Calculated properties

[DD-r2SCANH] Zn7S3Te4 (space group Imm2, no. 44), shear strain of +1.5% between the [001] and [100] directions: computed band gap = 1.74 eV
[r2SCAN0] CdInSbS (space group R3m, no. 160): computed band gap = 1.19 eV